r2SCAN+rVV10 gives a (100)-oriented inverse perovskite Ba3OPb surface (outermost layer BaPb, subsurface Ba2O and, on the other side, outermost layer Ba2O, subsurface BaPb) an average surface energy of 0.75 J m-2 and a mean direction-averaged surface stress (tensile positive) of 0.8 N/m.
r2SCAN gives a (001)-oriented LaSrZn10 surface (Pmmm) (outermost layer SrZn, subsurface Zn and, on the other side, outermost layer Zn, subsurface 2 Zn) an average surface energy of 0.94 J m-2 and a mean direction-averaged surface stress (tensile positive) of 1.1 N/m.
r2SCAN gives a (100)-oriented Cr3IrN surface (Pm-3m) (outermost layer CrIr, subsurface Cr2N and, on the other side, outermost layer Cr2N, subsurface CrIr) an average surface energy of 2.02 J m-2 and a mean direction-averaged surface stress (tensile positive) of 1.4 N/m.
r2SCAN+rVV10 gives a (001)-oriented Ga4GeSb2Te surface (I-42m) (outermost layer half a plane of Ga, subsurface GeTe and, on the other side, outermost layer half a plane of Ga, subsurface 2 Sb) an average surface energy of 0.89 J m-2, a lowest empty surface level below the bottom of the conduction band of 0.25 eV and a mean direction-averaged surface stress (tensile positive) of 0.3 N/m.
r2SCAN predicts that the (001) surface of Hf7ZrO16 (P1) (ending in 2 O over 2 O and HfZr and, on the other side, ending in 2 O over 2 O, 2 Hf, 2 Hf, 2 O, 2 O, 2 O, 2 O and 2 Hf) has an average surface energy of 1.67 J m-2, an energy of filled surface states above the top of the valence band of 0.41 eV and a mean direction-averaged surface stress (tensile positive) of 2.0 N/m.
r2SCAN predicts that the (10-11) surface of Ag4InP10 (R3m) (ending in Ag2InP over 3 P and, on the other side, ending in AgP3 over 3 P) has an average surface energy of 0.51 J m-2 and a mean direction-averaged surface stress (tensile positive) of 0.3 N/m.
r2SCAN+rVV10 predicts that the (0001) surface of La3CuSnSe7 (P63) (ending in Se over 3 La and 3 Se and, on the other side, ending in Sn over 3 Se and CuSe3) has an average surface energy of 0.73 J m-2 and a mean direction-averaged surface stress (tensile positive) of 1.0 N/m.
r2SCAN+rVV10 gives a (011)-oriented AgAlSTe surface (I212121) (outermost layer Ag, subsurface Te and, on the other side, outermost layer S, subsurface Al) an average surface energy of 0.43 J m-2 and a mean direction-averaged surface stress (tensile positive) of 0.2 N/m.